First-principles data

Task: estimate the r2SCAN+D3(BJ) result for Pd$_2$GeS$_6$ in #12.
Answer: ρ 4.579 g cm⁻³, average nearest-neighbor distance 2.376 Å, a 14.76 Å, lattice constant b 3.463 Å, c-axis lattice parameter 6.941 Å and β (conventional cell) 102.4 deg

Q: What does r2SCAN give for Ni$_8$Ga in #139?
A: The ρ is 9.252 g cm⁻³, the average nearest-neighbor distance is 2.453 Å, the a is 7.422 Å, the c-axis lattice parameter is 3.514 Å and the mean bond length between the Ni site and its 12 nearest neighbours is 2.476 Å.

Q: What does PBEsol give for FeP$_2$S$_4$ in #12?
A: The ρ is 3.674 g cm⁻³, the average nearest-neighbor distance is 2.203 Å, the a is 13.04 Å, the lattice constant b is 3.286 Å, the c-axis lattice parameter is 5.673 Å and the β (conventional cell) is 113.8 deg.

Task: estimate the PBEsol result for Cs$_2$NaGaBr$_6$ in #225.
Answer: ρ 4.356 g cm⁻³, average nearest-neighbor distance 2.833 Å, a 10.85 Å and mean bond length between the Ga site and its 6 nearest neighbours 2.537 Å

Q: What does r2SCAN give for Sr$_2$SO in #51?
A: The ρ is 4.199 g cm⁻³, the average nearest-neighbor distance is 2.724 Å, the a is 6.782 Å, the lattice constant b is 3.872 Å, the c-axis lattice parameter is 6.726 Å and the mean bond length between the Sr site and its 6 nearest neighbours is 2.813 Å.

Task: estimate the r2SCAN+D3(BJ) result for HfPt2Se6 in C2/m.
Answer: ρ 8.256 g cm⁻³, average nearest-neighbor distance 2.531 Å, a 12.29 Å, lattice constant b 3.713 Å, c-axis lattice parameter 10.30 Å and β (conventional cell) 116.9 deg

Task: estimate the PBEsol result for Pt$_2$VTeSe$_5$ in #8.
Answer: ρ 8.603 g cm⁻³, average nearest-neighbor distance 2.469 Å, a 6.204 Å, lattice constant b 11.14 Å, c-axis lattice parameter 5.387 Å and β (conventional cell) 92.82 deg

Task: estimate the r2SCAN result for Cs2TlGaCl6 in P4/mmm.
Answer: ρ 3.984 g cm⁻³, average nearest-neighbor distance 2.803 Å, a 5.471 Å, c-axis lattice parameter 10.48 Å and mean bond length between the Ga site and its 6 nearest neighbours 2.580 Å

Q: What does PBEsol give for Co9AuSn2 in P-3m1?
A: The ρ is 10.70 g cm⁻³, the average nearest-neighbor distance is 2.495 Å, the a is 4.116 Å, the c-axis lattice parameter is 10.20 Å and the average distance from the Co site to the atoms in its nearest-neighbour shell is 2.634 Å.

Q: What does r2SCAN give for AgNiAl$_2$ in #51?
A: The ρ is 6.427 g cm⁻³, the average nearest-neighbor distance is 2.523 Å, the a is 4.207 Å, the lattice constant b is 2.773 Å, the c-axis lattice parameter is 9.769 Å and the mean bond length between the Ag site and its 14 nearest neighbours is 2.998 Å.

Task: estimate the r2SCAN result for BeAg2HfS4 in I-42m.
Answer: ρ 5.215 g cm⁻³, average nearest-neighbor distance 2.276 Å, a 5.384 Å, c-axis lattice parameter 11.68 Å and mean bond length between the Hf site and its 4 nearest neighbours 2.405 Å

Task: estimate the r2SCAN result for ScZrTaO$_6$ in #163.
Answer: ρ 6.242 g cm⁻³, average nearest-neighbor distance 2.025 Å, a 5.302 Å, c-axis lattice parameter 9.028 Å and mean bond length between the Zr site and its 6 nearest neighbours 2.099 Å

Q: What does HSE06 give for ZnGa$_2$O$_4$ spinel (+1% biaxial strain in the (001) plane)?
A: The ρ is 6.079 g cm⁻³, the average nearest-neighbor distance is 1.984 Å, the min. Zn–1NN distance is 1.989 Å, the maximum first-shell Zn–neighbour separation r$_{max}$ is 1.989 Å and the out-of-plane strain normal to (001) is -1.130 %.
Experiment gives unstrained ZnGa2O4 (Fd-3m) a density of 6.1544 g/cm³.

Task: estimate the r2SCAN+D3(BJ) result for Sn$_3$S$_5$Te in #156.
Answer: ρ 4.867 g cm⁻³, average nearest-neighbor distance 2.621 Å, a 3.724 Å, c-axis lattice parameter 18.29 Å and average distance from the Sn site to the atoms in its nearest-neighbour shell 2.589 Å

Q: What does PBEsol give for Ni3Au in I4/mmm?
A: The ρ is 12.84 g cm⁻³, the average nearest-neighbor distance is 2.571 Å, the a is 3.643 Å, the c-axis lattice parameter is 14.54 Å and the mean bond length between the Au site and its 12 nearest neighbours is 2.574 Å.

Task: estimate the r2SCAN result for KAg$_2$PSe$_4$ in #23.
Answer: ρ 4.758 g cm⁻³, average nearest-neighbor distance 2.458 Å, a 6.897 Å, lattice constant b 7.226 Å, c-axis lattice parameter 8.425 Å and mean bond length between the Ag site and its 2 nearest neighbours 2.577 Å

Q: What does PBEsol give for Ta$_4$ReWTiMn in #25?
A: The ρ is 15.70 g cm⁻³, the average nearest-neighbor distance is 2.692 Å, the a is 3.153 Å, the lattice constant b is 13.42 Å, the c-axis lattice parameter is 8.974 Å and the mean bond length between the Ti site and its 8 nearest neighbours is 2.798 Å.

Q: What does PBEsol give for TiZr$_3$O$_8$ in #115?
A: The ρ is 5.781 g cm⁻³, the average nearest-neighbor distance is 2.031 Å, the a is 3.537 Å, the c-axis lattice parameter is 10.32 Å and the mean bond length between the Ti site and its 4 nearest neighbours is 1.987 Å.

Q: What does r2SCAN give for Ag$_3$Sn$_4$ in #164?
A: The ρ is 7.912 g cm⁻³, the average nearest-neighbor distance is 2.859 Å, the a is 4.273 Å, the c-axis lattice parameter is 10.60 Å and the mean bond length between the Ag site and its 6 nearest neighbours is 2.861 Å.

Q: What does r2SCAN+rVV10 give for WSn2S4Se2 in P-1 (P-1 order)?
A: The ρ is 5.633 g cm⁻³, the average nearest-neighbor distance is 2.482 Å, the a is 6.927 Å, the lattice constant b is 7.422 Å and the c-axis lattice parameter is 9.395 Å.

Q: What does r2SCAN give for TaP in #186?
A: The ρ is 8.984 g cm⁻³, the average nearest-neighbor distance is 2.404 Å, the a is 3.457 Å, the c-axis lattice parameter is 7.567 Å and the mean bond length between the P site and its 4 nearest neighbours is 2.421 Å.
When TaP (NbAs type, I41md) is measured, the density is 10.9 g/cm³.

Task: estimate the r2SCAN result for Nb$_4$O$_5$ in #87.
Answer: ρ 7.566 g cm⁻³, average nearest-neighbor distance 2.163 Å, a 6.816 Å, c-axis lattice parameter 4.267 Å and average distance from the O site to the atoms in its nearest-neighbour shell 2.187 Å

Task: estimate the PBEsol result for ScCd$_3$AlO$_6$ in #160.
Answer: ρ 5.745 g cm⁻³, average nearest-neighbor distance 2.055 Å, a 3.354 Å, c-axis lattice parameter 44.95 Å and mean bond length between the Cd site and its 4 nearest neighbours 2.155 Å

Task: estimate the PBEsol result for CoNiZnO4 in Imma.
Answer: ρ 6.162 g cm⁻³, average nearest-neighbor distance 1.899 Å, a 5.662 Å, lattice constant b 5.693 Å, c-axis lattice parameter 8.260 Å and mean bond length between the Ni site and its 6 nearest neighbours 1.950 Å

Q: What does rev-vdW-DF2 give for NF in #2 (remark: doubtful)?
A: The ρ is 1.679 g cm⁻³, the a is 3.723 Å, the lattice constant b is 3.770 Å and the c-axis lattice parameter is 4.750 Å.

Q: What does r2SCAN give for double perovskite Ba2FeMoO6 in Fm-3m (-0.8% biaxial strain in the (110) plane)?
A: The ρ is 6.676 g cm⁻³, the average nearest-neighbor distance is 2.137 Å, the min. Mo–1NN distance is 1.948 Å, the maximum first-shell Mo–neighbour separation r$_{max}$ is 1.953 Å and the out-of-plane strain normal to (110) is 0.557 %.

Task: estimate the r2SCAN result for Li$_3$Ge in #225.
Answer: ρ 2.601 g cm⁻³, average nearest-neighbor distance 2.686 Å, a 6.203 Å and mean bond length between the Li site and its 8 nearest neighbours 2.686 Å

Q: What does r2SCAN give for La$_4$PdPt$_3$Si$_4$ in #9?
A: The ρ is 8.452 g cm⁻³, the average nearest-neighbor distance is 2.694 Å, the a is 12.09 Å, the lattice constant b is 12.10 Å, the c-axis lattice parameter is 7.902 Å and the β (conventional cell) is 112.5 deg.

Task: estimate the r2SCAN result for VZnHgGa in #38.
Answer: ρ 10.23 g cm⁻³ and average nearest-neighbor distance 2.705 Å

Q: What does PBEsol give for ScZrP$_2$ in #166?
A: The ρ is 4.577 g cm⁻³, the average nearest-neighbor distance is 2.616 Å, the a is 3.698 Å, the c-axis lattice parameter is 18.21 Å and the mean bond length between the Zr site and its 6 nearest neighbours is 2.627 Å.

Task: estimate the r2SCAN result for Ti2Sn3 in Fdd2.
Answer: ρ 7.005 g cm⁻³, average nearest-neighbor distance 2.816 Å, a 12.29 Å, lattice constant b 13.38 Å, c-axis lattice parameter 5.214 Å and mean bond length between the Sn site and its 12 nearest neighbours 3.175 Å

Q: What does r2SCAN give for Hf8Ir4As3P in Cm?
A: The ρ is 13.77 g cm⁻³, the average nearest-neighbor distance is 2.624 Å, the a is 10.65 Å, the lattice constant b is 7.669 Å, the c-axis lattice parameter is 7.794 Å and the β (conventional cell) is 111.6 deg.